DFT results

According to r2SCAN with spin–orbit coupling, C13H13Cl2NO (P21) has a spin-splitting energy ΔE (VB) of 0.00 meV and an energy separation of the spin-split conduction bands of 0.00 meV.

According to r2SCAN with spin–orbit coupling, alpha-PbO2-type ZnF$_2$ has a spin-splitting energy ΔE (VB) of 0.00 meV, a linear-in-k valence-band spin-splitting parameter of 0.00 eV Å, an energy separation of the spin-split conduction bands of 0.00 meV and a k-linear conduction-band spin-splitting coefficient of 0.00 eV Å.

According to r2SCAN with spin–orbit coupling, O6 Rb6 Te1 (#148) has a spin-splitting energy ΔE (VB) of 0.00 meV, a linear-in-k valence-band spin-splitting parameter of 0.00 eV Å, an energy separation of the spin-split conduction bands of 0.00 meV and a k-linear conduction-band spin-splitting coefficient of 0.00 eV Å.

At the r2SCAN with spin–orbit coupling level, Al1 Ba2 O6 Ta1 (#166) shows a spin-splitting energy ΔE (VB) of 0.00 meV, a linear-in-k valence-band spin-splitting parameter of 0.00 eV Å, an energy separation of the spin-split conduction bands of 0.00 meV and a k-linear conduction-band spin-splitting coefficient of 0.00 eV Å.

At the r2SCAN with spin–orbit coupling level, C$_8$H$_8$HgN$_4$S$_2$ (#43) shows a spin-splitting energy ΔE (VB) of 0.00 meV and an energy separation of the spin-split conduction bands of 0.00 meV.

According to r2SCAN with spin–orbit coupling, Cu1 Ge1 La3 S7 (#173) has a spin-splitting energy ΔE (VB) of 15 meV and an energy separation of the spin-split conduction bands of 0.00 meV.

At the r2SCAN with spin–orbit coupling level, As1 S1 Si1 (#2) shows a spin-splitting energy ΔE (VB) of 0.00 meV, a linear-in-k valence-band spin-splitting parameter of 0.00 eV Å, an energy separation of the spin-split conduction bands of 0.00 meV and a k-linear conduction-band spin-splitting coefficient of 0.00 eV Å.

According to r2SCAN with spin–orbit coupling, Br1 Cl2 Cs5 O1 (#71) has a spin-splitting energy ΔE (VB) of 0.00 meV, a linear-in-k valence-band spin-splitting parameter of 0.00 eV Å, an energy separation of the spin-split conduction bands of 0.00 meV and a k-linear conduction-band spin-splitting coefficient of 0.00 eV Å.

At the r2SCAN with spin–orbit coupling level, Cd1 Cl6 Sn2 (#12) shows a spin-splitting energy ΔE (VB) of 0.00 meV, a linear-in-k valence-band spin-splitting parameter of 0.00 eV Å, an energy separation of the spin-split conduction bands of 0.00 meV and a k-linear conduction-band spin-splitting coefficient of 0.00 eV Å.

At the r2SCAN with spin–orbit coupling level, La3WO6Cl3 (P63/m) shows a spin-splitting energy ΔE (VB) of 0.00 meV, a linear-in-k valence-band spin-splitting parameter of 0.00 eV Å, an energy separation of the spin-split conduction bands of 0.00 meV and a k-linear conduction-band spin-splitting coefficient of 0.00 eV Å.

According to r2SCAN with spin–orbit coupling, Ba4 O18 Sb3 Sr2 Y3 (#1) has a spin-splitting energy ΔE (VB) of 0.00 meV and an energy separation of the spin-split conduction bands of 0.00 meV.

According to r2SCAN with spin–orbit coupling, NaCaOF (P4/mmm) has a spin-splitting energy ΔE (VB) of 0.00 meV, a linear-in-k valence-band spin-splitting parameter of 0.00 eV Å, an energy separation of the spin-split conduction bands of 0.00 meV and a k-linear conduction-band spin-splitting coefficient of 0.00 eV Å.

At the r2SCAN with spin–orbit coupling level, Bi1 F1 Se2 Sr1 (#129) shows a spin-splitting energy ΔE (VB) of 0.00 meV, a linear-in-k valence-band spin-splitting parameter of 0.00 eV Å, an energy separation of the spin-split conduction bands of 0.00 meV and a k-linear conduction-band spin-splitting coefficient of 0.00 eV Å.

According to r2SCAN with spin–orbit coupling, C14H24LiP (P-1) has a spin-splitting energy ΔE (VB) of 0.00 meV, a linear-in-k valence-band spin-splitting parameter of 0.00 eV Å, an energy separation of the spin-split conduction bands of 0.00 meV and a k-linear conduction-band spin-splitting coefficient of 0.00 eV Å.

According to r2SCAN with spin–orbit coupling, Bi1 F3 (#62) has a spin-splitting energy ΔE (VB) of 0.00 meV, a linear-in-k valence-band spin-splitting parameter of 0.00 eV Å, an energy separation of the spin-split conduction bands of 0.00 meV and a k-linear conduction-band spin-splitting coefficient of 0.00 eV Å.

According to r2SCAN with spin–orbit coupling, Sr3WO6 (C2/m) has a spin-splitting energy ΔE (VB) of 0.00 meV, a linear-in-k valence-band spin-splitting parameter of 0.00 eV Å, an energy separation of the spin-split conduction bands of 0.00 meV and a k-linear conduction-band spin-splitting coefficient of 0.00 eV Å.

At the r2SCAN with spin–orbit coupling level, Au1 Bi1 Rb2 (#63) shows a spin-splitting energy ΔE (VB) of 0.00 meV, a linear-in-k valence-band spin-splitting parameter of 0.00 eV Å, an energy separation of the spin-split conduction bands of 0.00 meV and a k-linear conduction-band spin-splitting coefficient of 0.00 eV Å.

According to r2SCAN with spin–orbit coupling, monoclinic TlGaS$_2$ has a spin-splitting energy ΔE (VB) of 0.00 meV, a linear-in-k valence-band spin-splitting parameter of 0.00 eV Å, an energy separation of the spin-split conduction bands of 0.00 meV and a k-linear conduction-band spin-splitting coefficient of 0.00 eV Å.

At the r2SCAN with spin–orbit coupling level, C6 Cl2 N4 S2 (#14) shows a spin-splitting energy ΔE (VB) of 0.00 meV, a linear-in-k valence-band spin-splitting parameter of 0.00 eV Å, an energy separation of the spin-split conduction bands of 0.00 meV and a k-linear conduction-band spin-splitting coefficient of 0.00 eV Å.

According to r2SCAN with spin–orbit coupling, O3 Sr1 (#41) has a spin-splitting energy ΔE (VB) of 0.00 meV and an energy separation of the spin-split conduction bands of 0.00 meV.

According to r2SCAN with spin–orbit coupling, Ba2 H1 Pa1 S5 (#36) has a spin-splitting energy ΔE (VB) of 0.00 meV and an energy separation of the spin-split conduction bands of 0.00 meV.

According to r2SCAN with spin–orbit coupling, Cs2PtP2 (Cmcm) has a spin-splitting energy ΔE (VB) of 0.00 meV, a linear-in-k valence-band spin-splitting parameter of 0.00 eV Å, an energy separation of the spin-split conduction bands of 0.00 meV and a k-linear conduction-band spin-splitting coefficient of 0.00 eV Å.

At the r2SCAN with spin–orbit coupling level, triclinic TlSbS$_2$ shows a spin-splitting energy ΔE (VB) of 0.00 meV, a linear-in-k valence-band spin-splitting parameter of 0.00 eV Å, an energy separation of the spin-split conduction bands of 0.00 meV and a k-linear conduction-band spin-splitting coefficient of 0.00 eV Å.

At the r2SCAN with spin–orbit coupling level, Na2LiAlAs2 (Ibam) shows a spin-splitting energy ΔE (VB) of 0.00 meV, a linear-in-k valence-band spin-splitting parameter of 0.00 eV Å, an energy separation of the spin-split conduction bands of 0.00 meV and a k-linear conduction-band spin-splitting coefficient of 0.00 eV Å.

According to r2SCAN with spin–orbit coupling, C5H8AgBrN2 (C2/m) has a spin-splitting energy ΔE (VB) of 0.00 meV, a linear-in-k valence-band spin-splitting parameter of 0.00 eV Å, an energy separation of the spin-split conduction bands of 0.00 meV and a k-linear conduction-band spin-splitting coefficient of 0.00 eV Å.

At the r2SCAN with spin–orbit coupling level, Cl6 K5 Rb1 (#12) shows a spin-splitting energy ΔE (VB) of 0.00 meV, a linear-in-k valence-band spin-splitting parameter of 0.00 eV Å, an energy separation of the spin-split conduction bands of 0.00 meV and a k-linear conduction-band spin-splitting coefficient of 0.00 eV Å.

According to r2SCAN with spin–orbit coupling, Cd1 O2 Zn1 (#160) has a spin-splitting energy ΔE (VB) of 0.00 meV, a linear-in-k valence-band spin-splitting parameter of 0.25 eV Å, an energy separation of the spin-split conduction bands of 0.00 meV and a k-linear conduction-band spin-splitting coefficient of 0.13 eV Å.

According to r2SCAN with spin–orbit coupling, Au1 La1 Se3 Sr1 (#11) has a spin-splitting energy ΔE (VB) of 0.00 meV, a linear-in-k valence-band spin-splitting parameter of 0.00 eV Å, an energy separation of the spin-split conduction bands of 0.00 meV and a k-linear conduction-band spin-splitting coefficient of 0.00 eV Å.

According to r2SCAN with spin–orbit coupling, As1 Ca2 Hg1 P1 (#36) has a spin-splitting energy ΔE (VB) of 0.00 meV, a linear-in-k valence-band spin-splitting parameter of 0.24 eV Å, an energy separation of the spin-split conduction bands of 0.00 meV and a k-linear conduction-band spin-splitting coefficient of 0.16 eV Å.

According to r2SCAN with spin–orbit coupling, B2 La3 N5 (#14) has a spin-splitting energy ΔE (VB) of 0.00 meV, a linear-in-k valence-band spin-splitting parameter of 0.00 eV Å, an energy separation of the spin-split conduction bands of 0.00 meV and a k-linear conduction-band spin-splitting coefficient of 0.00 eV Å.

At the r2SCAN with spin–orbit coupling level, CsHgBr2F (P21/m) shows a spin-splitting energy ΔE (VB) of 0.00 meV, a linear-in-k valence-band spin-splitting parameter of 0.00 eV Å, an energy separation of the spin-split conduction bands of 0.00 meV and a k-linear conduction-band spin-splitting coefficient of 0.00 eV Å.

According to r2SCAN with spin–orbit coupling, CsRb2K(TeO3)2 (P321) has a spin-splitting energy ΔE (VB) of 0.00 meV and an energy separation of the spin-split conduction bands of 0.00 meV.